Computed values

We ran DFT (PBEsol) on S substituting for As (site 2 of 5) in GaAl4As5 (space group R3m) (1 in 15) and found that its substitution energy E_sub is 0.13 eV.

When lead at the indium position (site 4 of 4) in trigonal In2GaN3 (space group P3m1) (1 out of 12) is calculated with DFT-LDA (remark: doubtful: it includes the strain energy of another functional's geometry), the substitution energy E_sub is 1.98 eV.

When lead at the antimony position in cubic Li2PtSb (space group F-43m) (1 out of 8) is calculated with DFT (PBE), the substitution energy E_sub is 0.85 eV.

When copper at the cadmium position in rhombohedral CdSiN2 (space group R3m) (1 out of 7) is calculated with DFT-LDA (remark: doubtful: it includes the strain energy of another functional's geometry), the substitution energy E_sub is 0.06 eV.